* Zr2CN (space group P4mm): DFT-PBEsol enthalpy of formation -1.47 eV atom⁻¹
* SrMgAsH (space group P3m1): DFT-PBEsol (remark: doubtful: it relaxed to a cell whose proportions differ from the given one's by over 8%) enthalpy of formation -0.81 eV atom⁻¹
* WPtGe (space group P4/nmm): SCAN+rVV10 (remark: doubtful: it includes the strain energy of another functional's geometry) enthalpy of formation -0.05 eV atom⁻¹
* VRuAuZn (space group F-43m): hybrid DFT (HSE06) enthalpy of formation -0.15 eV atom⁻¹
* MgCdSe2 (space group Pmc21): DFT (r2SCAN) enthalpy of formation -1.12 eV atom⁻¹
* ScIr3Al2 (space group P4/mmm): PET-MAD-S 1.6 (machine-learned potential) enthalpy of formation -1.05 eV atom⁻¹
* ZnCN2 (space group I-42d): DFT-PBEsol enthalpy of formation -0.09 eV atom⁻¹
* Sc2ZrRu3Si3 (space group Amm2): mBEEF enthalpy of formation -0.94 eV atom⁻¹
* Ti5Fe (space group P4/mmm): DFT (r2SCAN) enthalpy of formation -0.02 eV atom⁻¹
* B3GaN4 (space group P3m1): WC (remark: doubtful: it includes the strain energy of another functional's geometry) enthalpy of formation -0.73 eV atom⁻¹
* MgCd3Zn2Se6 (space group P3m1): hybrid DFT (HSE06) enthalpy of formation -0.89 eV atom⁻¹
* Ti3WAl2 (space group P-3m1): DFT (r2SCAN) enthalpy of formation -0.39 eV atom⁻¹
* ZrCu2Ga (space group Fm-3m): OFR2 enthalpy of formation -0.32 eV atom⁻¹
* Cs2Al2Se3S (space group Pm): r2SCAN+D4 (remark: doubtful: it includes the strain energy of another functional's geometry) enthalpy of formation -1.40 eV atom⁻¹
* Ge3Si (space group C2/m): hybrid DFT (HSE06) (remark: doubtful: it includes the strain energy of another functional's geometry) enthalpy of formation 0.01 eV atom⁻¹
* ZnTlF6 (space group P-1): PET-MAD-S 1.6 (machine-learned potential) (remark: doubtful: it includes the strain energy of another functional's geometry) enthalpy of formation -1.92 eV atom⁻¹
* KLaIn2Br6 (space group R3): DFT (r2SCAN) enthalpy of formation -1.70 eV atom⁻¹
* Pb5Te3SSe (space group Cm): DFT-PBEsol enthalpy of formation -0.43 eV atom⁻¹
* TiCu2Pt (space group P4mm): TM (remark: doubtful: it includes the strain energy of another functional's geometry) enthalpy of formation -0.28 eV atom⁻¹
* Cd3SSe2 (space group I-4m2): DFT (LDA) enthalpy of formation -0.57 eV atom⁻¹
* L12 NbRh3: DFT-PBEsol enthalpy of formation -0.55 eV atom⁻¹
* Ta2PdSi2 (space group Immm): PET-OMAD-S (machine-learned potential) enthalpy of formation -0.62 eV atom⁻¹
* HfTiNbIn (space group P4mm): MACE-MPA-0 (machine-learned potential) enthalpy of formation -0.15 eV atom⁻¹
* FrTl2TaO4 (space group I-42m): MS1 enthalpy of formation -1.82 eV atom⁻¹
* Sn3Se4Te2 (space group P3m1): rVV10 enthalpy of formation -0.21 eV atom⁻¹
* ScAlPAs (space group P-4m2): DFT-PBEsol enthalpy of formation -0.62 eV atom⁻¹
* BeZn4S4Se (space group Imm2): DFT-PBEsol enthalpy of formation -0.82 eV atom⁻¹
* Zn3Se2Te (space group Imm2): rSCAN (remark: doubtful: it includes the strain energy of another functional's geometry) enthalpy of formation -0.74 eV atom⁻¹
* VZr2Se3S3 (space group P1): rVV10 enthalpy of formation -1.22 eV atom⁻¹
* La3Fe6Si2Ge (space group C2/m): hybrid DFT (HSE06) (remark: doubtful) enthalpy of formation -0.18 eV atom⁻¹
* ZrIrAuZn (space group I-4m2): DFT (r2SCAN) enthalpy of formation -0.55 eV atom⁻¹
* ScInAl2O6 (space group P-3m1): SevenNet-l3i5 (machine-learned potential) enthalpy of formation -2.77 eV atom⁻¹